GGA-PBEsol run on Na2SnCl4 (Cmmm) finished: calculated density = 2.755 g cm⁻³, avg. NN distance r_NN = 2.820 angstrom, lattice parameter along the a axis = 7.915 angstrom, lattice parameter b = 11.47 angstrom, unit cell dimension c = 4.068 angstrom, mean distance between the Cl site and its first-shell neighbors = 2.837 angstrom
GGA-PBEsol run on Fe7InN2 (Fm-3m), +1.5% biaxial strain in the (001) plane finished: calculated density = 8.163 g cm⁻³, avg. NN distance r_NN = 2.042 angstrom, shortest bond length from In to its first coordination sphere = 2.667 angstrom, maximum distance from In to its first-shell neighbors = 2.699 angstrom, out-of-plane strain normal to (001) = -0.922 %
r2SCAN meta-GGA run on YBi (yttrium bismuthide) (Pm-3m) finished: calculated density = 8.441 g cm⁻³, avg. NN distance r_NN = 3.364 angstrom, lattice parameter along the a axis = 3.884 angstrom, mean bond length between the Y site and its 8 nearest neighbours = 3.364 angstrom
r2SCAN+D3(BJ) run on NbS3Se3Sn2 (R3) finished: calculated density = 5.030 g cm⁻³, avg. NN distance r_NN = 2.531 angstrom, lattice parameter along the a axis = 6.503 angstrom, unit cell dimension c = 17.94 angstrom, mean bond length between the Nb site and its 6 nearest neighbours = 2.552 angstrom